Ru(0001) (clean) vs. a-SiO2 (4.1 OH nm⁻²), initial uptake of (ethylcyclopentadienyl)(pyrrolyl)ruthenium after the inhibitor acetylacetone (enol) (100 Pa; a full layer wherever it stays), partial pressure of the precursor: 10 Pa by transition-state theory on rev-vdW-DF2//r²SCAN+rVV10 (no better than guessing on published processes) (remark: this method missed its lab check on sticking probabilities; first steps on ideal surfaces, not a film's selectivity; one patch of a glass that a learned potential made; the limits are for a further step that takes 1 s or no time; the slab has a lower form; this approach missed its lab check on selectivity; uptake on Ru(0001) is rough; uptake on SiO2 is rough) -> lower bound on log10 of the ratio of uptake rates, Ru(0001) to SiO2, at 150 °C -19.1, upper estimate of log10 of the uptake rate on Ru(0001) relative to SiO2 at 150 °C -12.2